formula  case  theory  remark  NQCC C_Q for ¹⁷O [MHz]  asymmetry parameter of the nuclear quadrupole interaction
amorphous InGaZnO4 of low density (5.24 g/cm³)  O atom (bonded to 2 In and 1 Ga; 3.24 Å from the defect) at an O vacancy holding one H (charge -1; as H on metal; the missing O was bonded to 1 Ga and 2 Zn; nearest metals Zn at 1.3 Å, Zn at 1.6 Å, Ga at 1.7 Å, In at 3.1 Å and Zn at 3.5 Å)  r²SCAN  such values missed their lab check; a learned potential made the glass; metals trap two of the electrons, and in HSE06 such forms are almost never as stable as charge +1  4.72  0.28